Simulation summary

Compound  Case  Theory  Remark  Result
amorphous phase of In-Ga-Zn-O with 3:2:1 cation stoichiometry  O atom (neighbours Ga at 1.84 Å (which has 4 O), Ga at 2.08 Å (6 O), In at 2.13 Å (4 O), In at 2.39 Å (6 O)), defect-free, melt-quenched sample 5, broadened by 1 eV, energy scale aligned to the experimental peak of ZnO  r2SCAN with a full core hole  such values missed their lab check; a learned potential made the glass  onset of the O K-edge absorption (where the cross-section reaches 0.25 Mb) 532.24 eV; centroid of the O K-edge absorption (over 528 to 548 eV) 538.36 eV; peak energy of the O K-edge absorption (1st of 3 peaks) 534.1 eV; peak energy of the O K-edge absorption (2nd of 3 peaks) 536.2 eV; peak energy of the O K-edge absorption (3rd of 3 peaks) 538.4 eV
amorphous phase of In-Ga-Zn-O with 1:4:1 cation stoichiometry  O atom (neighbours Zn at 1.91 Å (which has 4 O), In at 2.11 Å (5 O), In at 2.19 Å (6 O)), defect-free, melt-quenched sample 4, broadened by 1 eV, energy scale aligned to the experimental peak of ZnO  r2SCAN with a full core hole  such values missed their lab check; a learned potential made the glass  onset of the O K-edge absorption (where the cross-section reaches 0.25 Mb) 531.38 eV; centroid of the O K-edge absorption (over 528 to 548 eV) 538.14 eV; peak energy of the O K-edge absorption (1st of 4 peaks) 533.2 eV; peak energy of the O K-edge absorption (2nd of 4 peaks) 536.7 eV; peak energy of the O K-edge absorption (3rd of 4 peaks) 539.8 eV; peak energy of the O K-edge absorption (4th of 4 peaks) 544.0 eV
InGaZnO4 (amorphous, low density, 4.75 g/cm³)  hydroxyl's O at interstitial H (charge +1)  LAK with a full core hole on r2SCAN geometries  such values missed their lab check; a learned potential made the glass; some sites aren't minima in HSE06; some sites include a lasting rearrangement of the glass  onset of the O K-edge absorption (where the cross-section reaches 0.25 Mb, with 1 eV broadening, calibrated to ZnO's measured peak, mean over 33 sites) 533.35 eV; onset of the O K-edge absorption (where the cross-section reaches 0.25 Mb, with 1 eV broadening, calibrated to ZnO's measured peak, lowest of 33 sites) 532.19 eV; onset of the O K-edge absorption (where the cross-section reaches 0.25 Mb, with 1 eV broadening, calibrated to ZnO's measured peak, highest of 33 sites) 534.16 eV; scatter (1σ) of the onset of the O K-edge absorption (over 33 sites) 0.43 eV; onset of the O K-edge absorption (where the cross-section reaches 0.25 Mb, with 1 eV broadening, calibrated to ZnO's measured peak, mean over the 4 sites where it's bonded to 1 Ga and 1 Zn) 533.47 eV; onset of the O K-edge absorption (where the cross-section reaches 0.25 Mb, with 1 eV broadening, calibrated to ZnO's measured peak, mean over the 4 sites where it's bonded to 2 In) 532.74 eV
amorphous phase of In-Ga-Zn-O with 2:3:1 cation stoichiometry  O atom (neighbours Zn at 1.97 Å (which has 4 O), Zn at 2.05 Å (6 O), In at 2.08 Å (6 O), In at 2.09 Å (5 O)), defect-free, melt-quenched sample 1, broadened by 1 eV, energy scale aligned to the experimental peak of ZnO  r2SCAN with half a core hole  such values missed their lab check; a learned potential made the glass  onset of the O K-edge absorption (where the cross-section reaches 0.25 Mb) 531.92 eV; centroid of the O K-edge absorption (over 528 to 548 eV) 539.04 eV; peak energy of the O K-edge absorption (1st of 3 peaks) 536.5 eV; peak energy of the O K-edge absorption (2nd of 3 peaks) 539.2 eV; peak energy of the O K-edge absorption (3rd of 3 peaks) 546.2 eV
amorphous oxide of Ga and Zn in the atomic ratio 1:5  O atom (neighbours Zn at 1.83 Å (which has 3 O), Zn at 1.89 Å (5 O), Zn at 1.94 Å (4 O); 3.22 Å from the defect) at an O vacancy (charge +2; the missing O was bonded to 4 Zn; nearest metals Zn at 2.3 Å, Zn at 2.7 Å, Zn at 2.8 Å, Zn at 3.4 Å and Zn at 3.7 Å), spectral broadening 1 eV, measured ZnO peak used as the energy calibration standard  r2SCAN with half a core hole  such values missed their lab check; a learned potential made the glass  onset of the O K-edge absorption (where the cross-section reaches 0.25 Mb) 531.09 eV; centroid of the O K-edge absorption (over 528 to 548 eV) 538.73 eV; peak energy of the O K-edge absorption (1st of 4 peaks) 532.8 eV; peak energy of the O K-edge absorption (2nd of 4 peaks) 536.3 eV; peak energy of the O K-edge absorption (3rd of 4 peaks) 541.8 eV; peak energy of the O K-edge absorption (4th of 4 peaks) 544.5 eV
amorphous oxide of In and Ga in the atomic ratio 3:1  O atom (neighbours Ga at 1.91 Å (which has 4 O), Ga at 2.06 Å (5 O), In at 2.24 Å (6 O), In at 2.30 Å (5 O); 2.44 Å from the defect) at an O vacancy (charge 0; the missing O was bonded to 2 In and 1 Ga; nearest metals In at 1.9 Å, In at 2.1 Å, Ga at 2.1 Å, In at 3.4 Å and In at 3.5 Å), spectral broadening 1 eV, measured ZnO peak used as the energy calibration standard  r2SCAN with half a core hole  such values missed their lab check; a learned potential made the glass; it may ionize in a larger cell  onset of the O K-edge absorption (where the cross-section reaches 0.25 Mb) 531.08 eV; centroid of the O K-edge absorption (over 528 to 548 eV) 538.57 eV; peak energy of the O K-edge absorption (1st of 4 peaks) 532.8 eV; peak energy of the O K-edge absorption (2nd of 4 peaks) 536.4 eV; peak energy of the O K-edge absorption (3rd of 4 peaks) 539.4 eV; peak energy of the O K-edge absorption (4th of 4 peaks) 546.2 eV
amorphous phase of In-Ga-Zn-O with 5:1:3 cation stoichiometry  O atom (neighbours Zn at 1.99 Å (which has 4 O), In at 2.21 Å (5 O), In at 2.26 Å (6 O), In at 2.35 Å (6 O)), defect-free, melt-quenched sample 6, broadened by 1 eV, energy scale aligned to the experimental peak of ZnO  r2SCAN with half a core hole  such values missed their lab check; a learned potential made the glass  onset of the O K-edge absorption (where the cross-section reaches 0.25 Mb) 531.16 eV; centroid of the O K-edge absorption (over 528 to 548 eV) 537.97 eV; peak energy of the O K-edge absorption (1st of 3 peaks) 533.0 eV; peak energy of the O K-edge absorption (2nd of 3 peaks) 536.5 eV; peak energy of the O K-edge absorption (3rd of 3 peaks) 543.5 eV
amorphous oxide of In and Ga in the atomic ratio 1:5  O atom (neighbours Ga at 1.80 Å (which has 4 O), Ga at 1.85 Å (5 O), Ga at 1.93 Å (5 O)), defect-free, melt-quenched sample 1, broadened by 1 eV, energy scale aligned to the experimental peak of ZnO  LAK with a full core hole on r2SCAN geometries  such values missed their lab check; a learned potential made the glass  onset of the O K-edge absorption (where the cross-section reaches 0.25 Mb) 533.07 eV; centroid of the O K-edge absorption (over 528 to 548 eV) 539.29 eV; peak energy of the O K-edge absorption (1st of 3 peaks) 534.9 eV; peak energy of the O K-edge absorption (2nd of 3 peaks) 537.2 eV; peak energy of the O K-edge absorption (3rd of 3 peaks) 538.4 eV
amorphous In-Ga-Zn oxide (In:Ga:Zn = 2:1:3)  O atom (neighbours Ga at 1.84 Å (which has 4 O), In at 2.13 Å (5 O), In at 2.15 Å (5 O); 2.36 Å from the defect) at an O vacancy (charge 0; the missing O was bonded to 1 In, 1 Ga and 2 Zn; nearest metals Zn at 1.6 Å, Zn at 1.6 Å, In at 2.0 Å, Ga at 2.3 Å and Zn at 3.3 Å), 1 eV broadening, energy scale calibrated to ZnO's measured peak  r2SCAN with half a core hole  such values missed their lab check; a learned potential made the glass  onset of the O K-edge absorption (where the cross-section reaches 0.25 Mb) 531.71 eV; centroid of the O K-edge absorption (over 528 to 548 eV) 538.56 eV; peak energy of the O K-edge absorption (1st of 4 peaks) 532.9 eV; peak energy of the O K-edge absorption (2nd of 4 peaks) 534.8 eV; peak energy of the O K-edge absorption (3rd of 4 peaks) 537.2 eV; peak energy of the O K-edge absorption (4th of 4 peaks) 538.8 eV
amorphous oxide of In and Ga in the atomic ratio 1:2  O atom (neighbours Ga at 1.91 Å (which has 5 O), In at 2.07 Å (5 O), In at 2.15 Å (7 O)), defect-free, melt-quenched sample 3, broadened by 1 eV, energy scale aligned to the experimental peak of ZnO  r2SCAN with a full core hole  such values missed their lab check; a learned potential made the glass  onset of the O K-edge absorption (where the cross-section reaches 0.25 Mb) 531.77 eV; centroid of the O K-edge absorption (over 528 to 548 eV) 538.67 eV; peak energy of the O K-edge absorption (1st of 3 peaks) 533.3 eV; peak energy of the O K-edge absorption (2nd of 3 peaks) 536.4 eV; peak energy of the O K-edge absorption (3rd of 3 peaks) 538.2 eV
amorphous phase of In-Ga-Zn-O with 1:1:2 cation stoichiometry  O atom (of a hydroxyl; neighbours Zn at 2.05 Å (which has 5 O), Zn at 2.06 Å (4 O), In at 2.37 Å (5 O); H at 0.966 Å; 0.97 Å from the defect) at interstitial H (charge +1; as a hydroxyl; nearest metals Zn at 2.5 Å, Zn at 2.6 Å, In at 2.8 Å, Zn at 2.8 Å and Zn at 2.9 Å), spectral broadening 1 eV, measured ZnO peak used as the energy calibration standard  LAK with a full core hole on r2SCAN geometries  such values missed their lab check; a learned potential made the glass  onset of the O K-edge absorption (where the cross-section reaches 0.25 Mb) 532.64 eV; centroid of the O K-edge absorption (over 528 to 548 eV) 539.03 eV; peak energy of the O K-edge absorption (1st of 3 peaks) 534.7 eV; peak energy of the O K-edge absorption (2nd of 3 peaks) 538.7 eV; peak energy of the O K-edge absorption (3rd of 3 peaks) 546.7 eV
amorphous phase of In-Ga-Zn-O with 2:1:1 cation stoichiometry  O atom (neighbours Ga at 1.83 Å (which has 4 O), Zn at 2.00 Å (4 O), Zn at 2.04 Å (4 O), In at 2.22 Å (5 O)), defect-free, melt-quenched sample 7, broadened by 1 eV, energy scale aligned to the experimental peak of ZnO  r2SCAN with half a core hole  such values missed their lab check; a learned potential made the glass  onset of the O K-edge absorption (where the cross-section reaches 0.25 Mb) 532.49 eV; centroid of the O K-edge absorption (over 528 to 548 eV) 539.19 eV; peak energy of the O K-edge absorption (1st of 2 peaks) 537.8 eV; peak energy of the O K-edge absorption (2nd of 2 peaks) 541.0 eV
amorphous In-Ga-Zn oxide (In:Ga:Zn = 3:1:2)  O atom (neighbours Ga at 1.83 Å (which has 4 O), Zn at 1.97 Å (4 O), In at 2.05 Å (5 O), Zn at 2.42 Å (6 O)), defect-free, quenched sample 6, 1 eV broadening, energy scale calibrated to ZnO's measured peak  r2SCAN with half a core hole  such values missed their lab check; a learned potential made the glass  onset of the O K-edge absorption (where the cross-section reaches 0.25 Mb) 532.01 eV; centroid of the O K-edge absorption (over 528 to 548 eV) 539.01 eV; peak energy of the O K-edge absorption (1st of 2 peaks) 535.5 eV; peak energy of the O K-edge absorption (2nd of 2 peaks) 540.8 eV
amorphous In-Zn oxide (In:Zn = 1:2)  O atom (neighbours Zn at 2.05 Å (which has 5 O), Zn at 2.08 Å (4 O), Zn at 2.09 Å (4 O), Zn at 2.11 Å (5 O), Zn at 2.36 Å (6 O)), defect-free, quenched sample 3, 1 eV broadening, energy scale calibrated to ZnO's measured peak  LAK with a full core hole on r2SCAN geometries  such values missed their lab check; a learned potential made the glass  onset of the O K-edge absorption (where the cross-section reaches 0.25 Mb) 531.70 eV; centroid of the O K-edge absorption (over 528 to 548 eV) 538.17 eV; peak energy of the O K-edge absorption (1st of 3 peaks) 533.8 eV; peak energy of the O K-edge absorption (2nd of 3 peaks) 540.0 eV; peak energy of the O K-edge absorption (3rd of 3 peaks) 546.6 eV
amorphous phase of In-Ga-Zn-O with 5:1:6 cation stoichiometry  O atom (neighbours Ga at 1.85 Å (which has 4 O), Zn at 1.97 Å (4 O), Zn at 2.10 Å (4 O), In at 2.24 Å (6 O); 3.59 Å from the defect) at an O vacancy (charge 0; the missing O was bonded to 2 In and 2 Zn; nearest metals In at 1.8 Å, In at 1.9 Å, Zn at 2.0 Å, Zn at 2.6 Å and Ga at 3.7 Å), spectral broadening 1 eV, measured ZnO peak used as the energy calibration standard  r2SCAN with a full core hole  such values missed their lab check; a learned potential made the glass  onset of the O K-edge absorption (where the cross-section reaches 0.25 Mb) 532.50 eV; centroid of the O K-edge absorption (over 528 to 548 eV) 538.59 eV; peak energy of the O K-edge absorption (1st of 3 peaks) 535.7 eV; peak energy of the O K-edge absorption (2nd of 3 peaks) 537.8 eV; peak energy of the O K-edge absorption (3rd of 3 peaks) 545.4 eV
amorphous phase of In-Ga-Zn-O with 1:3:2 cation stoichiometry  O atom (neighbours Zn at 1.93 Å (which has 4 O), Zn at 1.98 Å (4 O), Zn at 1.99 Å (4 O), Zn at 2.00 Å (4 O)), defect-free, melt-quenched sample 7, broadened by 1 eV, energy scale aligned to the experimental peak of ZnO  LAK with a full core hole on r2SCAN geometries  such values missed their lab check; a learned potential made the glass  onset of the O K-edge absorption (where the cross-section reaches 0.25 Mb) 532.08 eV; centroid of the O K-edge absorption (over 528 to 548 eV) 538.55 eV; peak energy of the O K-edge absorption (1st of 3 peaks) 534.1 eV; peak energy of the O K-edge absorption (2nd of 3 peaks) 537.8 eV; peak energy of the O K-edge absorption (3rd of 3 peaks) 542.9 eV